Simulation summary

Formula; Space group; System; Functional; Remark; Lower end of the stable charge-state range [e]
tetragonal ordered Ge0.25Si0.75; P-4m2, tetragonal; point defect Au_i, chemically ordered alloy; HSE06 hybrid DFT; "a lower state may be missing; a charge may not be stable; this method missed its lab check"; -1
2H-molybdenum(IV) selenide; -; point defect Al_i; HSE06 hybrid DFT; "a lower state may be missing; a further charge may be stable; this method missed its lab check"; 0.00
rocksalt magnesium monoxide; -; point defect Se_O; DD-RSH-CAM; a further charge may be stable; 0.00
alpha-aluminum trifluoride; R-3c, rhombohedral; point defect W_Al; r2SCAN with HSE06 band edges; -; -2
beta-gallia; C2/m, monoclinic; point defect B_Ga, 4i site, CN = 4 (O), mean d = 1.85 Å; DD-RSH-CAM; -; 0.00
alpha-quartz SiO2; P3221; Gd on Si's site; DD-RSH-CAM; this method missed its lab check; -1
β-trisilicon tetranitride; -; point defect In_Si; HSE06 hybrid DFT; "a charge may not be stable; a lower state may be missing; the carriers may be the host's own; a further charge may be stable; not checked against measurements"; -3
ferroelectric lithium metaniobate; R3c, rhombohedral; point defect Ta_Nb; DD-RSH-CAM; a further charge may be stable; 0.00
monoclinic zirconium oxide; P21/c, monoclinic; point defect Se_O, 4e site, 3 Zr + 1 O neighbors, mean distance 2.21 Å; r2SCAN with HSE06 band edges; "a further charge may be stable; a charge may not be stable"; -2
orthorhombic ordered Hf0.5Zr0.5O2; Cmmm, orthorhombic; point defect Er_Hf; HSE06 hybrid DFT; "a lower state may be missing; a further charge may be stable; not checked against measurements"; -1
4H-carborundum; -; point defect K_C, substitutional site 2b, coordination number 4 with Si ligands, mean bond length at the site 1.88 Å; DD-RSH-CAM; -; -2
Al7BN8; Cm; Zr on B's site, an ordered alloy; r2SCAN with HSE06 band edges; "a charge may not be stable; the carriers may be the host's own; this method missed its lab check"; -1
orthorhombic silicon carbodiimide nitride; Aea2, orthorhombic; point defect Al_i; r2SCAN with HSE06 band edges; "a lower state may be missing; a charge may not be stable; the carriers may be the host's own; a further charge may be stable"; -4
fluorite calcium difluoride; -; point defect P_F; DD-RSH-CAM; -; -2
B-tantalum(V) oxide; -; point defect Mn_Ta; DD-RSH-CAM; this method missed its lab check; -3
diamond-cubic Ge; Fd-3m; interstitial Mn; r2SCAN with HSE06 band edges; "a lower state may be missing; this method missed its lab check"; 0.00
monoclinic hafnium dioxide; -; point defect In_Hf; HSE06 hybrid DFT; not checked against measurements; -1
hexagonal lanthanum(III) oxide; -; point defect Ni_La; HSE06 hybrid DFT; "a further charge may be stable; this method missed its lab check"; -3
beta-moly disilicide; P6222, hexagonal; point defect Al_i; HSE06 hybrid DFT; "a further charge may be stable; a lower state may be missing; this method missed its lab check"; 0.00
CuAu-ordered Ga0.5Al0.5As; -; point defect Ag_Ga, chemically ordered alloy; HSE06 hybrid DFT; -; -2
2H-WS2; P63/mmc; interstitial Al; HSE06 hybrid DFT; "a lower state may be missing; a further charge may be stable; this method missed its lab check"; 0.00
hexagonal boron nitride; -; substitutional vanadium impurity at the boron site; HSE06 hybrid DFT; this method missed its lab check; -1
wurtzite AlN; P63mc; Re on Al's site; DD-RSH-CAM; a charge may not be stable; -3
trigonal Te; P3121; interstitial W; DD-RSH-CAM; "a lower state may be missing; a further charge may be stable; this method missed its lab check"; 0.00